Mn4ZnInN2 in P-6m2 was studied in r2SCAN, where its ΔHf equals -0.3 eV atom⁻¹.

PdPt₂Cu in Imma was studied in r2SCAN, where its ΔHf equals -0.1 eV atom⁻¹.

Ca6Ag5Ga in Cmmm was studied in r2SCAN, where its ΔHf equals -0.3 eV atom⁻¹.

Ba₂InGa₄Ge₃ in P4̄m2 was studied in r2SCAN, where its ΔHf equals -0.4 eV atom⁻¹.

Li₄Tb₃BiSe₈ in R3̄m was studied in r2SCAN, where its ΔHf equals -1.7 eV atom⁻¹.

Within r2SCAN, Sr₂Zn₁₅Ga₂ in R3̄m is found to have a ΔHf of -0.2 eV atom⁻¹.

La3AlGe2 in Pnma was studied in r2SCAN, where its ΔHf equals -0.8 eV atom⁻¹.

CuCr(NH₃)₄O₄ in C2/c was studied in r2SCAN+U+rVV10, where its ΔHf equals -0.7 eV atom⁻¹.

Within r2SCAN+rVV10, Rb₅TlS₄ in Pmmn is found to have a ΔHf of -1.1 eV atom⁻¹.

Within r2SCAN+U, CeScCl₅ in P2₁/m is found to have a ΔHf of -2.4 eV atom⁻¹.

ScHf3 in Pmmn was studied in r2SCAN, where its ΔHf equals 0.0 eV atom⁻¹.

Within r2SCAN, ordered In₀.₇₅Al₁.₂₅O₃ in Ia3̄d is found to have a ΔHf of -2.7 eV atom⁻¹.

Nb₂Co₂AlBi in I4̄2d was studied in r2SCAN, where its ΔHf equals -0.2 eV atom⁻¹.

TbFe₂B₂ in I4/mmm was studied in r2SCAN, where its ΔHf equals -0.3 eV atom⁻¹.

Ba₃Sr₃Sb₄As₂ in P6̄2m was studied in r2SCAN+rVV10, where its ΔHf equals -1.2 eV atom⁻¹.

Tl2NpO4 in I4/mmm was studied in r2SCAN, where its ΔHf equals -2.1 eV atom⁻¹.